Simulation summary

mBEEF predicts that Sn₃SiCGe₃ (space group Amm2) (remark: doubtful: it includes the strain energy of another functional's geometry) has a ΔE_mix vs. Amm2 Si₄CGe₃ and Amm2 Sn₄CGe₃ of 39.30 meV atom⁻¹.
mBEEF predicts that SnSi₃CGe₃ (space group Pm) (remark: doubtful: it includes the strain energy of another functional's geometry) has a ΔE_mix vs. Amm2 Si₄CGe₃ and Amm2 Sn₄CGe₃ of 25.66 meV atom⁻¹.